First-principles data

| compound | case | theory | remark | result |
|---|---|---|---|---|
| bare Si(100), with buckled dimers (p(2×2)) | band of the symmetric C-H stretch of CH3 bonded to N (2 modes per cell) at the reacting site after the step SiMe3(NMe2) → SiMe3* + NMe2*, 1.2 nm² cell | r2SCAN+rVV10 | not checked against measurements; this method's intensities are noisy on Si and Ge, and weak ones by twofold or more; the product may have lower forms | IR band intensity per simulation cell (electric field along the surface normal) 25 km/mol |
| TMS-functionalized SiO$_{2}$(101) (α-cristobalite, 2.4 OTMS and 2.4 OH per nm²) | band of the antisymmetric Si-O stretch of O bonded to two Si (the lower in wavenumber of 2 such; 3 modes per cell), 1.6 nm² cell | GGA-PBEsol | not checked against measurements; one of several forms of this termination; rough, from few k-points | in-plane IR intensity per cell (x + y) 47 km/mol |